Computed values

When InHI2 (space group #71) is calculated with r2SCAN meta-GGA, the magnetization M is 0.00 μ_B/atom.